| formula | symmetry | functional | energy relative to the P-421m structure [meV/atom] |
|---|---|---|---|
| tetragonal WO3 | P4/ncc | SevenNet-0 (machine-learned potential) | -0.03 |
| TiNbO<sub>4</sub> | Cmmm | MACE-MPA-0 (machine-learned potential) | -2.62 |